Computed values

We ran DFT-r2SCAN on H2InCl5 [P1, no. 1] and found that its theoretical smallest direct gap is 4.196 eV.